Calculations on ordered PbS0.25Se0.5Te0.25 (R3m) with HSE06 hybrid DFT yield a ΔE_f of -0.55 eV/atom.

Calculations on Mg3LuTi2N3O3 (C2/m) with r2SCAN meta-GGA yield a ΔE_f of -2.26 eV/atom.

Calculations on C7H8O2Se (P-1) with DFT-LDA (remark: doubtful: it includes the strain energy of another functional's geometry) yield a ΔE_f of -0.23 eV/atom.

Calculations on intermetallic MgInSnPb (P4mm) with HSE06 hybrid DFT (remark: doubtful: it includes the strain energy of another functional's geometry) yield a ΔE_f of -0.02 eV/atom.

With DFT (PBEsol), we obtain for Hg2ZnMg3S4Se2 (P1) a ΔE_f of -0.88 eV/atom.

Calculations on Sb3Te4 (R-3m) with PET-OMAD-S (machine-learned potential) (remark: doubtful: it includes the strain energy of another functional's geometry) yield a ΔE_f of -0.09 eV/atom.

With DFT (PBEsol), we obtain for Y2CoCu (P4/mmm) (remark: not the ground state) a ΔE_f of -0.16 eV/atom.

With r2SCAN meta-GGA, we obtain for intermetallic CoNiSn2 (P21/m) a ΔE_f of 0.17 eV/atom.

Calculations on intermetallic Sc2CuAl3 (P3m1) with N12 yield a ΔE_f of -0.44 eV/atom.

With SevenNet-l3i5 (machine-learned potential), we obtain for TaZrTi2O8 (tantalum zirconium titanium oxide) (P422) a ΔE_f of -2.94 eV/atom.

Calculations on Nb3Zn2 (I4/mmm) with HSE06 hybrid DFT (remark: doubtful: it includes the strain energy of another functional's geometry) yield a ΔE_f of 0.05 eV/atom.

Calculations on antiperovskite SnCa3O with HSE06 hybrid DFT yield a ΔE_f of -1.68 eV/atom.

With HSE06 hybrid DFT, we obtain for Hf2MoC2N (Imm2) a ΔE_f of -0.89 eV/atom.

Calculations on CrAs2S4 (P-1) with HSE06 hybrid DFT (remark: doubtful: it includes the strain energy of another functional's geometry) yield a ΔE_f of -0.22 eV/atom.

Calculations on W3CrO12 (tungsten chromium oxide) (Cm) with DFT (PBEsol) yield a ΔE_f of -2.03 eV/atom.

With RPA@PBEsol, we obtain for CrFe2Ru (I-4m2) (remark: doubtful: it includes the strain energy of another functional's geometry) a ΔE_f of 0.13 eV/atom.

With MS-PBEl, we obtain for Be2CdTe3 (I4/mmm) (remark: doubtful: it includes the strain energy of another functional's geometry) a ΔE_f of 0.07 eV/atom.

With DFT (PBEsol), we obtain for SnRb2SeTe (P21/m) a ΔE_f of -0.82 eV/atom.

With SOGGA, we obtain for intermetallic Pt4CuZn3 (I4/mmm) (remark: doubtful: it includes the strain energy of another functional's geometry) a ΔE_f of -0.46 eV/atom.

With r2SCAN meta-GGA, we obtain for C2N4O4Se3 (C2/c) (remark: doubtful: it includes the strain energy of another functional's geometry) a ΔE_f of 0.37 eV/atom.

With HSE06 hybrid DFT, we obtain for Ni5B2 (nickel boride) (Cmmm) (remark: doubtful: it includes the strain energy of another functional's geometry) a ΔE_f of -0.09 eV/atom.

With r2SCAN meta-GGA, we obtain for A-site-ordered Mn2NdBaO6 (remark: doubtful: it includes the strain energy of another functional's geometry) a ΔE_f of -2.83 eV/atom.

With r2SCAN meta-GGA, we obtain for intermetallic Fe3Rh2PtNi2 (Cm) a ΔE_f of -0.09 eV/atom.

Calculations on InGaSe3 (indium gallium selenide) (R3m) with r2SCAN+D3(BJ) yield a ΔE_f of -0.57 eV/atom.

Calculations on CuMgSTe (P4/mmm) with vdW-DF-cx (remark: doubtful: it includes the strain energy of another functional's geometry) yield a ΔE_f of -0.57 eV/atom.

Calculations on RuNi3Cu4 (P-4m2) with DFT (PBEsol) yield a ΔE_f of 0.15 eV/atom.

Calculations on intermetallic TiPtCoCu (Pmmm) with DFT (PBEsol) yield a ΔE_f of -0.50 eV/atom.

With DFT-LDA, we obtain for intermetallic Co8NiAg (P3m1) (remark: doubtful: it includes the strain energy of another functional's geometry) a ΔE_f of 0.14 eV/atom.

Calculations on NaTaO2 (sodium tantalum oxide) (R3m) with DFT (PBEsol) yield a ΔE_f of -2.29 eV/atom.

Calculations on Sr4In4AsP3 (Pm) with DFT (PBEsol) yield a ΔE_f of -0.75 eV/atom.

Calculations on ordered SrTe0.5Se0.5S (Pm) with rev-vdW-DF2 yield a ΔE_f of -1.35 eV/atom.

With r2SCAN+D4, we obtain for Al3S4 (aluminum sulfide) (P-43m) a ΔE_f of -1.06 eV/atom.